{"compound": "bare Si(100), with buckled dimers (p(2×2)) versus amorphous Si2N2O with 1.7 NH2, 3.4 OH and 3.4 NH per nm²", "system": "initial uptake of SiCl4 with no inhibitor, precursor pressure of 10 Pa", "method": "transition-state theory on rev-vdW-DF2//r2SCAN+rVV10 (no better than guessing on published processes)", "remark": "this method missed its lab check on sticking probabilities; first steps on ideal surfaces, not a film's selectivity; one patch of a glass that a learned potential made; the slab has a lower form; this approach missed its lab check on selectivity; uptake on bare Si may be too low", "log10[r_uptake(bare Si)/r_uptake(Si2N2O)] at 400 °C": 2.9, "log10[r_uptake(bare Si)/r_uptake(Si2N2O)] at 500 °C": 2.5}